Computed values

r2SCAN ΔSCF on r2SCAN+rVV10 geometries gives a C atom (bonded to 2 H and 2 C; one of 2 alike) of intact adsorbed BuNH2 on surface of dried amorphous SiO2, with exposed Si atoms under strain and 1.4 free OH per square nanometre (adsorbate coverage of 0.69 per nm²) (remark: not checked against measurements; one small patch, and a learned potential made the glass; the surface is metastable, as it has a lower form) a core-level C 1s binding-energy shift (relative to C bonded to 2 H and 2 C in gaseous BuNH2, 1.52 and 1.52 Å from its heavy neighbours) of 0.27 eV, an initial-state part of the C 1s shift (relative to C bonded to 2 H and 2 C in gaseous BuNH2, 1.52 and 1.52 Å from its heavy neighbours) of 0.95 eV and a final-state (screening) part of the C 1s shift (relative to C bonded to 2 H and 2 C in gaseous BuNH2, 1.52 and 1.52 Å from its heavy neighbours) of -0.68 eV.